First-principles data

Q: What does r2SCAN ΔSCF on r2SCAN+rVV10 geometries give for a Cl atom (in Cl2Si; bonded to Si; one of 2 alike) of reacted SiCl2 (inserted into a surface Si-O bond) on amorphous SiO2 with 4.1 OH per nm² (coverage 0.69 per nm²) (remark: its lab check passed, but had no case like this; one small patch, and a learned potential made the glass; the surface is metastable, as it has a lower form; other products may be lower)?
A: The Cl 2p3/2 XPS peak position on a binding-energy scale zeroed at the adsorbate-free surface's vacuum level and calibrated with one measured line is 205.53 eV.

Task: estimate the r2SCAN ΔSCF on r2SCAN+rVV10 geometries result for a Cl atom (in Cl3Ti; bonded to Ti, and to 2 Mo of the surface) of the adsorbed product of the step TiCl4 → TiCl3* + Cl* on 0.5 ML O(3-fold hollow)/Mo(110)-(2×1) (adsorption density 0.89 nm⁻²) (remark: its lab check passed, but had no case like this; the product may have lower forms).
Answer: Cl 2p3/2 binding energy (referenced to the Fermi level, calibrated to one measured line) 198.68 eV

Task: estimate the HSE06 ΔSCF on r2SCAN+rVV10 geometries result for a Cl atom (bonded to Si; accepting 2 H bonds from O; one of 2 alike) of intact adsorbed Si2Cl6 on hydroxyl-covered (0001) face of alpha-Al2O3 bearing 15.3 bridged OH groups per square nanometre (adsorption density 0.73 nm⁻²) (remark: its lab check passed, but had no case like this; partly dissociated, with a bond stretched by over 18%; a bond of the surface opens).
Answer: Cl 2p3/2 XPS peak position on a binding-energy scale zeroed at the adsorbate-free surface's vacuum level and calibrated with one measured line 202.12 eV

Q: What does r2SCAN ΔSCF on r2SCAN+rVV10 geometries give for a Cl atom (in Cl2Si; bonded to Si, and to Ru of the surface) of reacted Si2Cl6 (split into ClSi (on Ru), 3 × Cl (on Ru) and Cl2Si (on Ru)) on bare (0001)-oriented ruthenium surface (adsorption density 0.99 nm⁻²) (remark: its lab check passed, but had no case like this; other products may be lower)?
A: The Cl 2p3/2 binding energy (referenced to the Fermi level, calibrated to one measured line) is 199.06 eV.

Task: estimate the RPBE ΔSCF on r2SCAN+rVV10 geometries result for a Cl atom (bonded to 3 Co of the surface; one of 2 alike) of reacted Cl2 (split into 2 × Cl (on Co)) on bare (0001)-oriented cobalt surface (adsorption density 1.19 nm⁻²) (remark: other products may be lower).
Answer: Cl 2p3/2 binding energy (referenced to the Fermi level, calibrated to one measured line) 198.72 eV

Task: estimate the r2SCAN ΔSCF on r2SCAN+rVV10 geometries result for a Cl atom (bonded to Mo) of intact adsorbed MoCl5 on bare TiN(100) (coverage 0.86 per nm²) (remark: its lab check passed, but had no case like this; may be in another magnetic state; a charge-transfer final state, so the main line may lie higher).
Answer: Cl 2p3/2 binding energy (referenced to the Fermi level, calibrated to one measured line) 196.91 eV

Q: What does r2SCAN ΔSCF on r2SCAN+rVV10 geometries give for a Cl atom (in Cl5Si2; bonded to Si, and to Zn of the surface) of reacted Si2Cl6 (split into Cl5Si2 (on O and Zn) and Cl (on Ga)) on bare a-InGaZnO4 surface (adsorption density 0.86 nm⁻²) (remark: its lab check passed, but had no case like this; one small patch, and a learned potential made the glass; other products may be lower)?
A: The Cl 2p3/2 XPS peak position on a binding-energy scale zeroed at the adsorbate-free surface's vacuum level and calibrated with one measured line is 206.38 eV.

Q: What does PBEsol ΔSCF on r2SCAN+rVV10 geometries give for a Cl atom (bonded to Si) of intact adsorbed SiHCl3 on clean NiSi(010) (Pnma setting, b the shortest axis) (adsorption density 0.89 nm⁻²) (remark: its lab check passed, but had no case like this; the thin slab distorts; the surface is metastable, as it has a lower form; at best metastable, as a reacted form is lower)?
A: The Cl 2p3/2 binding energy (referenced to the Fermi level, calibrated to one measured line) is 199.18 eV.